Calculated properties

Calculations on gaseous HfCp2(NH2) (name: amidobis(cyclopentadienyl)hafnium) with PBE0-D3(BJ)//ωB97X-D3(BJ) (remark: not checked against measurements) yield an IP_vert of 5.34 eV and an adiabatic IE of 5.30 eV.
With ωB97M-V//ωB97X-D3(BJ), we obtain for gaseous NbF5(OH2) (name: aquapentafluoroniobium) (remark: not checked against measurements; probably too low, as the hole spreads too widely) an IP_vert of 14.06 eV.
With PBE0-D3(BJ)//ωB97X-D3(BJ), we obtain for gaseous SeI3 (name: selenium triiodide) (remark: not checked against measurements) an IP_vert of 8.14 eV, an adiabatic IE of 7.65 eV and an electron affinity (adiabatic) of 3.68 eV.
Calculations on gaseous InCl2(NSi2H6) (name: dichloro(disilylamido)indium) with CCSD(T)//ωB97X-D3(BJ) (remark: not checked against measurements) yield an IP_vert of 10.00 eV, an EA_v of 0.86 eV, an electron affinity (adiabatic) of 2.26 eV and a vertical electron detachment energy of the anion of 3.44 eV.
With PBE0-D3(BJ)//ωB97X-D3(BJ), we obtain for gaseous VMe4 (name: tetramethylvanadium) (remark: not checked against measurements) an IP_vert of 7.34 eV, an adiabatic IE of 7.11 eV, an EA_v of 1.08 eV, an electron affinity (adiabatic) of 1.52 eV and a vertical electron detachment energy of the anion of 1.86 eV.
Calculations on gaseous Ru(EtCp)Me(CO) (name: carbonyl(ethylcyclopentadienyl)(methyl)ruthenium) with B2GP-PLYP-D3(BJ)//ωB97X-D3(BJ) (remark: not checked against measurements) yield an IP_vert of 7.58 eV, an adiabatic IE of 7.14 eV, an EA_v of 0.91 eV, an electron affinity (adiabatic) of 1.34 eV and a vertical electron detachment energy of the anion of 1.72 eV.
Calculations on gaseous PO2 (name: phosphorus dioxide) with ωB97M-V//ωB97X-D3(BJ) (remark: not checked against measurements) yield an IP_vert of 11.66 eV, an adiabatic IE of 10.80 eV, an EA_v of 3.09 eV, an electron affinity (adiabatic) of 3.43 eV and a vertical electron detachment energy of the anion of 3.68 eV.
Calculations on gaseous Se(NH2)(NEtMe) (name: amido(ethylmethylamido)selenium) with ωB97M-V//ωB97X-D3(BJ) (remark: not checked against measurements) yield an IP_vert of 8.47 eV.